compound; system; method; remark; nickel-61 hyperfine coupling tensor eigenvalue closest to zero [MHz]; nickel-61 hyperfine interaction tensor eigenvalue of second-largest magnitude [MHz]; largest-magnitude principal value of the ⁶¹Ni hyperfine tensor [MHz]; core-electron contribution to the isotropic hyperfine constant A_iso of nickel-61 [MHz]
monoclinic HfO2; Ni at an interstitial site, charge +1, spin 1/2, about Ci symmetry, nucleus: Ni with 4 O at 1.98 to 1.99 Å and 2 Hf at 2.47 to 2.48 Å, part of the defect and with the most spin; HSE06; "transition-metal guests' couplings missed their lab check; much of the isotropic part may be the PAW potential's error; the orbital term is left out, and may be large"; 36.5; 48.2; 299; 84.1